Computed values

| crystal | system | method | remark | segregation energy from its most stable site in bulk Cu (negative if bound) [eV] |
|---|---|---|---|---|
| Co diffusion along the Σ17 (410)[001] symmetric tilt grain boundary in fcc Cu | - | RPBE | the same calculation in r2SCAN missed its lab check | -0.01 |
| Ru diffusion along the coincidence interface of Cu(111) with Ta-terminated WC-type TaN(0001) | matched at 4:3 surface cells, rotated by 30°, TaN strained by -0.6% and -0.6% | RPBE | the same calculation in r2SCAN missed its lab check; an idealized interface; may depend on the cell's width | -1.03 |